Calculated properties

Within r²SCAN ΔSCF, an O atom (neighbours Ga at 1.81 Å (which has 4 O), In at 2.12 Å (5 O), In at 2.16 Å (5 O); 3.39 Å from the defect) at an O vacancy (charge 0; the missing O was bonded to 4 In; nearest metals In at 1.9 Å, In at 2.1 Å, In at 2.3 Å, In at 3.0 Å and Ga at 3.2 Å) in amorphous In-Ga oxide (In:Ga = 3:1) (remark: not checked against measurements; a learned potential made the glass; it may ionize in a larger cell) is found to have an O 1s XPS binding energy shift vs. the mean over O atoms in the defect-free film of -0.27 eV.
An O atom (of a hydroxyl; neighbours Zn at 1.95 Å (which has 4 O), Zn at 1.99 Å (4 O), Zn at 2.04 Å (4 O); H at 1.030 Å; 1.03 Å from the defect) at interstitial H (charge +1; as a hydroxyl; nearest metals Zn at 2.4 Å, Zn at 2.6 Å, Zn at 2.6 Å, Zn at 2.6 Å and Zn at 2.7 Å) in a-In-Zn-O (cation ratio In:Zn = 1:2) was studied in r²SCAN ΔSCF (remark: a learned potential made the glass; the structure isn't a minimum in HSE06; without the cell's charged background, about 0.2 eV higher per unit of positive charge), where its O 1s XPS binding energy shift vs. the mean over O atoms in the defect-free film equals 1.37 eV.
Within r²SCAN ΔSCF, an O atom (of a hydroxyl; neighbours In at 2.19 Å (which has 6 O), In at 2.21 Å (6 O), In at 2.44 Å (6 O); H at 0.966 Å; 0.97 Å from the defect) at interstitial H (charge +1; as a hydroxyl; nearest metals Zn at 2.3 Å, In at 2.6 Å, In at 2.7 Å, In at 2.7 Å and Zn at 3.0 Å) in amorphous mixed oxide of indium, gallium and zinc in the atomic proportions 5:1:3 (remark: a learned potential made the glass; without the cell's charged background, about 0.2 eV higher per unit of positive charge) is found to have an O 1s XPS binding energy shift vs. the mean over O atoms in the defect-free film of 1.73 eV.
Within r²SCAN ΔSCF, an O atom (of a hydroxyl; neighbours Ga at 1.90 Å (which has 3 O), Zn at 1.96 Å (4 O); H at 1.008 Å; 1.01 Å from the defect) at interstitial H (charge -1; as a hydroxyl; nearest metals Ga at 2.2 Å, Ga at 2.4 Å, Zn at 2.4 Å, Zn at 2.6 Å and Zn at 2.7 Å) in a-Ga-Zn-O (cation ratio Ga:Zn = 1:1) (remark: a learned potential made the glass; metals trap two of the electrons, and in HSE06 such forms are almost never as stable as charge +1; includes a lasting rearrangement of the glass; without the cell's charged background, about 0.2 eV higher per unit of positive charge) is found to have an O 1s XPS binding energy shift vs. the mean over O atoms in the defect-free film of 0.40 eV.
Within LAK ΔSCF on r²SCAN geometries, an O atom (neighbours Ga at 1.87 Å (which has 4 O), In at 2.16 Å (5 O), In at 2.21 Å (5 O), In at 2.36 Å (5 O); 2.32 Å from the defect) at interstitial H (charge -1; as H on metal; nearest metals In at 2.1 Å, In at 2.1 Å, Zn at 2.7 Å, Ga at 2.7 Å and In at 2.7 Å) in InGaZnO₄ in the amorphous state (remark: not checked against measurements; a learned potential made the glass; usually not the lowest form at this charge; without the cell's charged background, about 0.2 eV higher per unit of positive charge) is found to have an O 1s XPS binding energy shift vs. the mean over O atoms in the defect-free film of -0.05 eV.
An O atom (neighbours Zn at 1.94 Å (which has 4 O), Zn at 1.96 Å (4 O), Zn at 1.96 Å (4 O), In at 2.28 Å (6 O); 3.84 Å from the defect) at an O vacancy holding one H (charge +1; as H on metal; the missing O was bonded to 2 In and 2 Zn; nearest metals Zn at 2.0 Å, In at 2.2 Å, Zn at 2.2 Å, In at 2.3 Å and Ga at 3.7 Å) in amorphous mixed oxide of indium, gallium and zinc in the atomic proportions 5:1:6 was studied in HSE06 ΔSCF on r²SCAN geometries (remark: not checked against measurements; a learned potential made the glass; without the cell's charged background, about 0.2 eV higher per unit of positive charge), where its O 1s XPS binding energy shift vs. the mean over O atoms in the defect-free film equals -0.16 eV.
Within HSE06 ΔSCF on r²SCAN geometries, an O atom (neighbours Ga at 1.83 Å (which has 5 O), Ga at 1.88 Å (4 O), In at 2.14 Å (6 O); 2.69 Å from the defect) at interstitial H (charge -1; as H on metal; nearest metals Zn at 1.7 Å, Ga at 1.9 Å, Zn at 2.6 Å, Ga at 2.9 Å and In at 3.0 Å) in amorphous mixed oxide of indium, gallium and zinc in the atomic proportions 1:2:1 (remark: not checked against measurements; a learned potential made the glass; usually not the lowest form at this charge; includes a lasting rearrangement of the glass; without the cell's charged background, about 0.2 eV higher per unit of positive charge) is found to have an O 1s XPS binding energy shift vs. the mean over O atoms in the defect-free film of -0.84 eV.
Within LAK ΔSCF on r²SCAN geometries, an O atom (neighbours Ga at 1.80 Å (which has 4 O), In at 2.04 Å (5 O), In at 2.29 Å (6 O); 2.56 Å from the defect) at an O vacancy holding one H (charge -1; as H on metal; the missing O was bonded to 3 In; nearest metals In at 1.7 Å, In at 2.1 Å, In at 2.3 Å, Ga at 3.0 Å and Zn at 3.1 Å) in amorphous mixed oxide of indium, gallium and zinc in the atomic proportions 4:2:3 (remark: not checked against measurements; a learned potential made the glass; it may ionize in a larger cell; metals trap two of the electrons, and in HSE06 such forms are almost never as stable as charge +1; without the cell's charged background, about 0.2 eV higher per unit of positive charge) is found to have an O 1s XPS binding energy shift vs. the mean over O atoms in the defect-free film of -0.25 eV.
A complex of the H interstitial and a Mg dopant on a Zn site in zinc oxide (ZnO) (charge +1, atom: O with 1 H at 0.97 Å, 1 Mg at 2.00 Å and 2 Zn at 2.06 to 2.07 Å, 1.0 Å from the defect) was studied in PBEsol ΔSCF on r²SCAN geometries (remark: such values missed their lab check), where its O 1s binding energy shift with respect to the pristine bulk equals 2.16 eV.
Within HSE06 ΔSCF on r²SCAN geometries, an O atom (neighbours Ga at 1.86 Å (which has 4 O), Ga at 1.91 Å (5 O), Ga at 1.98 Å (4 O); 2.23 Å from the defect) at an O vacancy holding one H (charge +1; as H on metal; the missing O was bonded to 3 Ga; nearest metals Ga at 1.8 Å, Ga at 2.0 Å, Ga at 2.3 Å, Zn at 3.2 Å and Ga at 3.3 Å) in amorphous Ga-Zn oxide (Ga:Zn = 2:1) (remark: not checked against measurements; a learned potential made the glass; without the cell's charged background, about 0.2 eV higher per unit of positive charge) is found to have an O 1s XPS binding energy shift vs. the mean over O atoms in the defect-free film of 0.64 eV.
Within PBEsol ΔSCF on r²SCAN geometries, a complex of an Al dopant on a Zr site and an Al dopant on a Zr site in HZO (HfZrO₄) (space group Pc, monoclinic) (polar orthorhombic phase, Hf and Zr in alternate (001) planes, charge -2, atom: O with 1 Al at 1.85 Å and 2 Hf at 2.01 to 2.13 Å, 1.8 Å from the defect) (remark: such values missed their lab check) is found to have an O 1s XPS chemical shift vs. the equivalent site in the defect-free crystal of -1.00 eV and a ΔEB(O 1s) relative to the perfect-crystal O site average of -0.78 eV.
Within HSE06 ΔSCF on r²SCAN geometries, a complex of interstitial O and an As dopant on a Si site in alpha-quartz silica (charge +1, atom: O with 1 O at 1.48 Å and 1 As at 1.73 Å, part of the defect) (remark: such values missed their lab check) is found to have an O 1s binding energy shift with respect to the pristine bulk of 3.14 eV.